P-6m2 WC(10-10) on P42/mnm TiO2(100); r²SCAN+rVV10 with HSE06 band edges (remark: this method failed a lab check: a barrier's change between two metals on one substrate); φ_Bn 1.04 eV; φ_Bp 2.34 eV
GaN–In0.0625Al0.8125Ga0.125N heterointerface on a (0001) GaN substrate; HSE06 + spin-orbit coupling; conduction band offset ΔE_c (positive if lower in the first layer) 0.777 eV; calculated E_g(first layer) 3.22 eV; calculated E_g(second layer) 4.46 eV